Task: estimate the the study of a defect (r2SCAN, against HSE06's band edges) result for Fe in an interstitial position in danburite (CaSi2B2O8).
Answer: defect's formation energy in mid-gap, under the growth that favours it 3.58 eV and interstitial's formation energy in mid-gap, from its element 3.58 eV

Q: What does r²SCAN give for CaLa2C (space group #164)?
A: The surface energy of the lowest termination of the easiest face is 0.48 J/m².